{"compound": "short-circuited metal-ferroelectric-metal capacitor of P4mm PbTiO3(001) with SrO-terminated SrRuO3(001) as the metal", "system": "21 cation planes thick, ending in TiO2, cubic perovskite SrRuO3 strained to fit the film, abrupt single-domain model", "method": "TASK on r2SCAN+rVV10 geometries", "remark": "the same calculation in HSE06 missed its lab check; sensitive to spin; carriers spilled into the film in r2SCAN+rVV10, so barriers and fields reflect a pinned band edge, not the interface", "electron barrier height for polarization directed away from the interface [eV]": 1.84, "φ_Bn at the interface where P points from the film into the electrode [eV]": -0.13, "Schottky barrier for holes Φ_Bp (P away from the contact) [eV]": 0.61, "E_F − E_V at the interface that the polarisation points towards [eV]": 2.58}